r2SCAN meta-GGA gives Nb at the coincidence-site interface formed by Ru(0001) and 3C-SiC(111) with Si termination (most energetically favourable site, 1 impurity atom per 0.76 nm², cell matching 4:3, misorientation 30°, strain on SiC 1.4%/1.4%) (remark: an idealized interface, with no sites tried inside the SiC) a distance from the Nb solute to the nearest C atom of 2.47 Å, a distance from the Nb solute to the nearest Ru atom of 2.68 Å, a distance from the Nb solute to the nearest Si atom of 2.77 Å, a QTAIM charge of the Nb solute of 1.34 e and a V_Vor(Nb solute) of 14.7 Å³.

r2SCAN meta-GGA gives Nb at the coincidence heterointerface of Cu(111) on Si-terminated 3C-SiC(111) (most energetically favourable site, 1 impurity atom per 0.72 nm², cell matching 13:9, misorientation 13.9°, strain on SiC -1.4%/-1.4%) (remark: an idealized interface, with no sites tried inside the SiC) a distance from the Nb solute to the nearest C atom of 2.53 Å, a distance from the Nb solute to the nearest Cu atom of 2.57 Å, a distance from the Nb solute to the nearest Si atom of 2.66 Å, a QTAIM charge of the Nb solute of 1.10 e and a V_Vor(Nb solute) of 13.0 Å³.